DFT results

Q: What does r2SCAN+D3(BJ) give for Pb substituting for Sn in SnZrNb2S8 in P3m1 (1 in 4)?
A: The density of electronic states g(E) within roughly 0.4 eV on either side of the Fermi level is 0.350 states/eV per atom.

Task: estimate the DFT (r2SCAN) result for Cd4 Mg1 S3 Se2 in Cm.
Answer: cell volume per atom 26.2 Å3/atom

Q: What does TPSS give for Ba2 Ca1 Sr1 Te4 in P2/m?
A: The harmonic mean of the directional hole effective masses is 0.386 m_e.

Task: estimate the PBEsol+DMFT result for As2 Fe1 Rh1 Sr1 in I-4m2.
Answer: maximum PM-phase persistent d-shell moment 0.457 μ_B and largest instantaneous d-shell magnetic moment 1.869 μ_B